Relaxed structures from a DFT study of these cases:
- an As dangling bond (backed by two Ga) with added NH2 near the interface of Al2O3 on As-terminated GaAs(001)
- an As dangling bond (backed by two Ga) near the interface of Al2O3 on As-terminated GaAs(001)

They can include metastable forms and reference structures, such as a clean host or a free molecule. Learned potentials proposed many of the starting structures, and made any amorphous part.

A periodic cell (Al56As56Ga48H5NO78), relaxed in HSE06:
244
Lattice="11.3358 0 0 0 11.3358 0 -0.0883 -0.3394 31.3893" pbc="T T T"
As 9.627 3.481 0.039
As 3.63 3.523 0.264
As 1.113 6.515 0.256
As 7.562 7.344 0.294
As 0.871 0.401 0.379
H 0.051 5.463 0.53
As 10.338 10.039 0.55
As 4.867 10.162 0.74
As 6.568 0.587 0.916
Ga 8.597 5.307 1.383
Ga 11.18 2.54 1.61
Ga 5.395 2.692 1.741
Ga 2.72 5.285 1.681
Ga 0.051 8.078 1.793
Ga 5.915 8.187 1.87
Ga 2.768 11.03 1.882
Ga 8.59 10.952 2.075
As 7.095 3.987 2.991
As 4.256 6.749 3.04
As 1.338 3.862 3.147
As 9.859 6.693 3.115
As 1.456 9.491 3.241
As 4.147 1.177 3.275
As 9.962 1.175 3.284
As 7.161 9.548 3.446
Ga 5.674 5.338 4.489
Ga 8.437 2.587 4.566
Ga 11.295 5.308 4.553
Ga 2.894 8.084 4.611
Ga 0.026 10.984 4.624
Ga 2.737 2.557 4.678
Ga 8.572 8.057 4.713
Ga 5.629 11.052 4.656
As 7.086 1.129 6.022
As 9.883 3.936 6.026
As 4.255 3.963 5.995
As 1.425 6.693 5.997
As 7.054 6.691 6.042
As 4.243 9.571 6.034
As 1.401 1.065 6.075
As 9.965 9.559 6.052
Ga 5.659 2.537 7.423
Ga 11.3 2.494 7.446
Ga 0.053 8.139 7.435
Ga 5.676 8.167 7.444
Ga 8.513 11.003 7.43
Ga 2.844 5.332 7.458
Ga 8.485 5.316 7.473
Ga 2.839 10.989 7.473
As 4.279 1.096 8.848
As 9.937 6.747 8.844
As 9.916 1.073 8.882
As 1.416 3.896 8.86
As 7.073 3.906 8.885
As 4.255 6.766 8.877
As 1.433 9.552 8.877
As 7.101 9.581 8.86
Ga 2.861 2.495 10.279
Ga 8.493 2.489 10.296
Ga -0.005 5.321 10.27
Ga 5.684 5.357 10.287
Ga 2.846 8.167 10.316
Ga 8.528 8.151 10.273
Ga 0.008 10.964 10.28
Ga 5.702 11.029 10.276
As 1.466 1.031 11.666
As 7.121 1.072 11.743
As 4.276 3.946 11.695
As 9.876 3.949 11.699
As 1.422 6.713 11.704
As 7.133 6.732 11.723
As 4.275 9.621 11.688
As 9.911 9.563 11.714
Ga -0.005 2.467 12.962
Ga 5.735 2.574 13.103
Ga 2.851 5.327 13.148
Ga -0.034 8.096 13.098
Ga 5.733 8.227 13.053
Ga 8.486 5.316 13.249
Ga 2.897 11.018 13.173
Ga 8.524 10.967 13.189
As 1.398 3.794 14.413
As 10.05 1.067 14.464
As 4.338 1.209 14.524
As 4.349 6.823 14.477
As 1.422 9.493 14.466
As 7.058 9.561 14.61
As 7.092 3.857 14.716
As 9.934 6.748 14.652
Ga 11.269 5.072 15.878
Ga 2.912 8.206 15.903
Ga 0.149 10.986 15.898
Ga 5.779 -0.141 15.979
Ga 8.718 2.385 16.023
Ga 2.816 2.516 15.97
Ga 5.528 5.325 16.015
Ga 8.528 8.21 16.098
As 1.969 6.105 16.968
As 9.564 10.149 17.132
As 3.758 10.246 17.154
As 1.898 0.624 17.381
As 3.7 4.39 17.403
As 10.2 3.63 17.489
As 7.072 6.688 17.524
As 7.486 0.806 17.598
H 7.101 3.301 17.869
H 5.69 2.693 18.284
H 1.513 6.37 18.382
N 6.684 2.584 18.459
Al 8.756 5.236 18.601
Al 10.039 9.844 19.431
Al 4.25 10.295 19.522
O 9.765 6.129 19.716
Al 6.376 7.392 19.754
O 10.895 8.343 19.962
O 5.053 8.745 20.024
O 5.321 0.343 20.082
O 8.224 4.334 20.127
O 8.427 10.075 20.148
O 2.574 10.32 20.183
Al 7.323 0.089 20.329
O 2.684 1.984 20.288
O 2.205 7.495 20.251
Al 7.145 2.995 20.385
Al 1.183 9.088 20.411
O 0.067 10.656 20.403
Al 1.464 0.575 20.465
O 8.302 1.563 20.544
O 5.309 3.297 20.486
O 5.091 6.277 20.467
Al 4.387 1.803 20.642
O 0.245 1.959 20.627
O 0.331 4.636 20.639
Al 3.914 7.578 20.715
O 2.797 4.704 20.84
Al 1.51 5.921 20.825
O 7.73 7.721 20.82
Al 9.59 7.421 20.941
Al 1.502 3.275 20.965
Al 9.86 4.75 20.952
Al 4.538 4.733 21.182
Al 9.971 1.67 21.306
Al 7.866 9.201 21.895
O 9.711 3.275 22.076
O 7.2 10.882 22.114
O 9.717 6.056 22.191
O 9.604 8.881 22.176
O 1.053 9.061 22.183
O 1.759 0.604 22.317
O 4.338 1.698 22.394
O 6.949 2.858 22.42
Al 10.92 10.111 22.413
O 10.151 0.392 22.501
O 1.292 6.379 22.54
O 3.743 7.723 22.452
O 1.458 3.441 22.909
O 4.813 4.556 22.888
Al 2.055 7.916 23.038
O 4.129 10.236 22.954
Al 3.389 0.379 23.075
O 6.663 8.509 23.186
Al 8.454 3.065 23.293
Al 4.924 8.806 23.287
Al 5.446 2.668 23.375
Al 1.323 1.794 23.586
Al 7.484 0.234 23.732
Al 1.277 5.056 23.721
Al 9.492 5.906 23.911
O 8.604 1.567 24.161
O 11.172 10.321 24.212
O 8.412 4.486 24.314
O 5.988 0.909 24.355
Al 10.012 0.425 24.507
O 2.703 1.121 24.53
O 8.732 7.382 24.472
O -0.056 1.788 24.622
Al 4.585 5.052 24.614
O 2.731 5.602 24.601
O 8.633 10.426 24.552
O 11.061 5.343 24.663
O 2.041 8.493 24.688
Al 6.729 7.658 24.838
O 5.012 3.32 24.94
O 6.256 5.937 25.047
O 4.912 8.241 24.954
Al 9.103 8.897 25.329
Al 0.757 9.523 25.42
Al 7.462 4.852 25.809
Al 3.467 8.994 25.819
Al 5.591 0.356 25.985
O 4.221 10.59 25.96
Al 2.832 0.534 26.209
O 7.566 8.526 26.267
O 10.707 8.745 26.3
Al -0.042 1.968 26.393
Al 2.714 6.014 26.387
O 1.89 10.335 26.425
O 10.271 0.515 26.517
O 4.12 5.004 26.478
Al 10.8 5.097 26.494
O 8.958 5.566 26.58
Al 4.735 3.362 26.715
O 4.441 1.507 26.832
O 1.678 1.854 26.838
O 6.957 0.051 26.932
O 10.606 3.445 26.992
O 6.54 3.822 26.974
O 1.119 5.596 26.96
O 3.156 7.664 26.97
Al 7.707 8.397 27.989
Al 11.099 8.676 28.114
Al 10.308 0.305 28.284
O 3.773 3.144 28.421
Al 8.805 5.629 28.356
O 7.414 6.73 28.48
Al 6.922 0.125 28.643
Al 1.687 2.338 28.578
O 10.527 5.509 28.624
O 9.393 8.597 28.629
Al 4.435 1.394 28.741
Al 6.794 3.562 28.741
O 1.026 7.61 28.681
O 0.176 10.331 28.674
O 11.185 1.753 28.756
Al 2.947 7.697 28.762
O 8.463 4.011 28.887
Al 1.031 5.727 28.884
O 5.124 -0.244 29.004
O 6.227 1.918 28.995
O 8.78 -0.001 29.12
O 2.65 0.884 29.069
Al 10.529 3.526 29.053
O 1.048 3.887 29.142
O 2.897 5.886 29.062
O 7.089 9.522 29.222
O 4.827 7.78 29.302
O 5.659 4.862 29.41
O 2.931 9.417 29.382
Al 1.74 10.736 29.549
Al 3.9 4.483 29.62
Al 6.106 6.572 29.739
Al 4.748 9.538 29.738
Al 8.778 9.714 29.965
H 6.854 0.414 30.851
